DFT results

[optB88-vdW//rev-vdW-DF2] surface reaction CH3OH(ad) → CH3O(ad) + H(ad) on ethylbenzene-modified Ru(0001) (1.3 molecules nm⁻²), 1.59 nm² cell, PhEt: ethylbenzene (remark: the same calculation in rev-vdW-DF2 missed its lab check on clean surfaces' barriers; any barrier to entering the layer is left out): ETS − E(gas-phase reactant) = -0.08 eV
[r²SCAN+rVV10//rev-vdW-DF2] elementary step MoOCl4* → MoCl4* + O* on Cl-covered Mo(110) with 8.0 preadsorbed Cl atoms per nm², 1.12 nm² of surface per periodic cell (remark: the same calculation in rev-vdW-DF2 missed its lab check on clean surfaces' barriers; the layer rearranges into a higher form than its reference, and a lower one may exist; any barrier to entering the layer is left out): ETS − E(gas-phase reactant) = -1.61 eV